First-principles data

[ωB97M-V//ωB97X-D3(BJ)] gas-phase dissociation SiHMeCl2⁻ → SiHMeCl + Cl⁻ (remark: not checked against measurements; the ion is at best metastable): D(0 K) = 1.33 eV
[ωB97M-V//ωB97X-D3(BJ)] the gas-phase dissociation Si(O)Me⁺ → SiMe⁺ + O (remark: not checked against measurements): D(0 K) = 4.78 eV
[ωB97M-V//ωB97X-D3(BJ)] reaction CHF2CF2CHF2⁺(g) → CHF2CFCHF2⁺(g) + F(g), parent molecule: 1,1,2,2,3,3-hexafluoropropane (remark: not checked against measurements): D(0 K) = 2.89 eV
[ωB97M-V//ωB97X-D3(BJ)] splitting of the free BaBr⁺ molecular ion into a singly charged barium cation and a neutral bromine atom (remark: not checked against measurements): D(0 K) = 4.21 eV
[ωB97M-V//ωB97X-D3(BJ)] fragmentation pathway [WCl5(NH2)]⁺ → WCl4(NH2) + [Cl]⁺ (gas phase) (remark: not checked against measurements): D(0 K) = 5.22 eV
[ωB97M-V//ωB97X-D3(BJ)] gas-phase dissociation InMe(NHtBu)⁺ → In(NHtBu)⁺ + CH3 (remark: not checked against measurements): D(0 K) = 2.14 eV
[ωB97M-V//ωB97X-D3(BJ)] gas-phase fragmentation of the FeI2(CO)4⁻ anion to I⁻ and neutral FeI(CO)4 (remark: not checked against measurements): D(0 K) = 1.18 eV
[ωB97M-V//ωB97X-D3(BJ)] the gas-phase dissociation nPr⁻ → C2H5 + CH2⁻, parent molecule: propyl radical (remark: not checked against measurements; the ion is at best metastable): D(0 K) = 3.47 eV
[ωB97M-V//ωB97X-D3(BJ)] gas-phase fragmentation of the ICl3⁻ anion to Cl⁻ and neutral ICl2 (remark: not checked against measurements): D(0 K) = 1.74 eV
[ωB97M-V//ωB97X-D3(BJ)] the gas-phase dissociation Hf(NMe2)(OEt)⁺ → Hf(NMe2) + OEt⁺ (rearranged) (remark: not checked against measurements): D(0 K) = 5.38 eV
[ωB97M-V//ωB97X-D3(BJ)] the gas-phase dissociation IrCp(CO)⁺ → IrCp + CO⁺ (remark: not checked against measurements): D(0 K) = 10.09 eV
[ωB97M-V//ωB97X-D3(BJ)] the gas-phase dissociation Nb(vinyl)Cl4⁻ → NbCl4⁻ + C2H3 (remark: not checked against measurements): D(0 K) = 2.22 eV
[ωB97M-V//ωB97X-D3(BJ)] gas-phase dissociation MoOCl(NMe2)⁻ → MoOCl + NMe2⁻ (remark: not checked against measurements): D(0 K) = 4.29 eV
[ωB97M-V//ωB97X-D3(BJ)] gas-phase dissociation WF5(NEt2)⁺ → WF4(NEt2) + F⁺ (remark: not checked against measurements; the ion is at best metastable): D(0 K) = 12.79 eV
[ωB97M-V//ωB97X-D3(BJ)] gas-phase dissociation Rh(hfac)(cod)⁻ → Rh(hfac)⁻ + cod, cod: 1,5-cyclooctadiene, hfac: hexafluoroacetylacetonato (remark: not checked against measurements; spin-contaminated): D(0 K) = 3.47 eV
[ωB97M-V//ωB97X-D3(BJ)] the gas-phase dissociation WBr⁻ → W⁻ + Br (remark: not checked against measurements; includes a large, rough spin-orbit shift; a ground state's spin is unsure): D(0 K) = 4.27 eV